DFT results

Task: estimate the r2SCAN result for YPd4Au8 (I4/mmm).
Answer: electronic DOS at the Fermi energy 0.30 per eV per atom

Task: estimate the r2SCAN result for CaAcRhZn (Amm2).
Answer: electronic DOS at the Fermi energy 0.58 per eV per atom

Q: What does r2SCAN give for Pd5Pt4 (I4/mmm)?
A: The electronic DOS at the Fermi energy is 1.41 per eV per atom.

Q: What does r2SCAN give for Sc2Ir3Zn (P-3m1)?
A: The electronic DOS at the Fermi energy is 0.30 per eV per atom.

Task: estimate the r2SCAN result for HoFe2Ge2 (I4/mmm).
Answer: electronic DOS at the Fermi energy 0.31 per eV per atom

Q: What does r²SCAN+rVV10 give for Sr6AsS4 (Cmcm)?
A: The electronic DOS at the Fermi energy is 0.024 per eV per atom.

Task: estimate the r²SCAN+U result for Ni3O2(BO3) (P2/m).
Answer: electronic DOS at the Fermi energy 0.26 per eV per atom

Q: What does r2SCAN give for NiRu4Al5 (P4/mmm)?
A: The electronic DOS at the Fermi energy is 0.65 per eV per atom.

Task: estimate the r2SCAN result for Pd8AgGa2 (C2/m).
Answer: electronic DOS at the Fermi energy 0.43 per eV per atom

Task: estimate the r²SCAN+rVV10 result for KBeCrTe3 (Cmcm).
Answer: electronic DOS at the Fermi energy 0.14 per eV per atom

Task: estimate the r2SCAN result for V3Co4Ga (P4/mmm).
Answer: electronic DOS at the Fermi energy 0.46 per eV per atom

Q: What does r2SCAN give for Ba5Y (P4/mmm)?
A: The electronic DOS at the Fermi energy is 0.96 per eV per atom.

Task: estimate the r2SCAN result for Mg16PtZn12 (Cm).
Answer: electronic DOS at the Fermi energy 0.28 per eV per atom

Q: What does r2SCAN give for V3FeCo4 (Amm2)?
A: The electronic DOS at the Fermi energy is 0.58 per eV per atom.

Task: estimate the r²SCAN+rVV10 result for U3HfSb5 (P63/mcm).
Answer: electronic DOS at the Fermi energy 0.59 per eV per atom

Q: What does r2SCAN give for Pd5CdSe (P4/mmm)?
A: The electronic DOS at the Fermi energy is 0.34 per eV per atom.

Q: What does r²SCAN+rVV10 give for La6InTe5 (C2/m)?
A: The electronic DOS at the Fermi energy is 0.50 per eV per atom.

Q: What does r2SCAN give for Ba3Al2Ge4 (C2/m)?
A: The electronic DOS at the Fermi energy is 0.028 per eV per atom.

Q: What does r²SCAN+rVV10 give for Ca3Bi5 (I-4m2)?
A: The electronic DOS at the Fermi energy is 0.43 per eV per atom.

Task: estimate the r2SCAN result for La2AuGa3 (Fmmm).
Answer: electronic DOS at the Fermi energy 0.66 per eV per atom

Task: estimate the r2SCAN result for CrMnNiGa (F-43m).
Answer: electronic DOS at the Fermi energy 0.63 per eV per atom

Task: estimate the r²SCAN+rVV10 result for BaCuSb2 (P4/nmm).
Answer: electronic DOS at the Fermi energy 0.51 per eV per atom

Task: estimate the r2SCAN result for Zr3TiZn2 (P4/mmm).
Answer: electronic DOS at the Fermi energy 0.71 per eV per atom

Q: What does r2SCAN give for In7Ga (Fm-3m)?
A: The electronic DOS at the Fermi energy is 0.49 per eV per atom.